Fe2SrO5 (Pbam) by r2SCAN+U -> mass density 4.82 g cm⁻³, E_compound − E_competing phases 65 meV atom⁻¹
PdHg2Sn (Cmce) by hybrid DFT (HSE06) -> calculated electronic band gap 0.0 eV
Fe2SBr2 (Pc) by r2SCAN+rVV10 -> calculated electronic band gap 0.3 eV
Cu4MgCa (F-43m) by DFT (r2SCAN) -> E_form -0.1 eV/atom
SbICl6 (C2/m) by G0W0 with spin-orbit coupling -> calculated electronic band gap 2.8 eV
CsBa3V7RuAs8 (C2) by DFT (r2SCAN) -> incompressibility 60 GPa
Rh2Ga2MnCu3O9 (P-6m2) by r2SCAN+U -> net magnetisation per magnetic atom with non-collinear spins allowed 0.00 Bohr magnetons
LaF (P-3m1), without spin polarization by DFT (r2SCAN) -> mean atomic volume 25 Å3/atom
SnGeSiS6 (P21/c) by r2SCAN+rVV10 -> magnetization M 0.0 Bohr magnetons per atom
MgCu2-type Fe2Pu by DFT (r2SCAN) -> magnetization M 0.4 Bohr magnetons per atom [experiment: saturation moment per atom = 0.767 μB (C15 Laves (MgCu2 type))]
Fe5B3 (I4/mcm) by DFT (r2SCAN) -> incompressibility 227 GPa
Co2Fe3 (I4/mmm) by DFT (r2SCAN) -> mean atomic volume 12 Å3/atom
Os2MnO6 (C2/m) by DFT (r2SCAN) -> E_form -1.4 eV/atom
TcReBiNaO6 (R3) by DFT (r2SCAN) -> incompressibility 146 GPa
(102) WGe2 surface (Pnma) by DFT (r2SCAN) -> surface energy σ 1.7 J/m^2
Cu3In2Ga3P2S6 (I-43m) by r2SCAN+rVV10 -> mean atomic volume 20 Å3/atom
Ti3SrO4 (Cmcm) by r2SCAN+U -> E_form -2.7 eV/atom
CoZr3Sc3Sb2 (P-62m) by DFT (PBEsol) -> incompressibility 97 GPa
Al2RhFe (P4/mmm), without spin polarization by DFT (r2SCAN) -> mass density 7.17 g cm⁻³, atomization energy per atom 4.97 eV/atom, D(EF) 0.643 per eV per atom
H3OFeAs2F13 (Pnma) by r2SCAN+U+rVV10 -> magnetization M 0.0 Bohr magnetons per atom
marcasite-type NiSb2, without spin polarization by r2SCAN+rVV10 -> E_form -0.2 eV/atom [experiment: NiSb2 (ε, Pnnm): formation enthalpy = -0.256 eV/atom]
Os3Zr5C (P4/mmm) by DFT (r2SCAN) -> mean atomic volume 17 Å3/atom
Ca2MnV3O6 (C2/m) by DFT (r2SCAN) -> E_form -2.5 eV/atom
OsBiO4 (C2/c) by DFT (r2SCAN) -> E_form -1.2 eV/atom